Computed values

Q: What does PBEsol on r2SCAN geometries give for 1/2[11̄0](111) slip in carborundum (SiC) (space group F4̄3m) (shuffle set, n = 10×10²⁰ cm⁻³) (remark: not checked against measurements)?
A: The unstable stacking fault energy γ_usf with in-plane relaxation also allowed is 3331 mJ/m².